RPBE//rev-vdW-DF2 run on reaction Ru(acac)(CO)2* → Ru(acac)(CO)* + CO* on Ru(0001), acac: acetylacetonate finished: activation barrier from the adsorbed reactant = 0.07 eV
rev-vdW-DF2 run on surface reaction SiHCl2_ads → SiCl2_ads + H_ads on single-crystal Mo(110) (remark: this method missed its lab check; further bonds break past the saddle) finished: activation barrier from the adsorbed reactant = 0.12 eV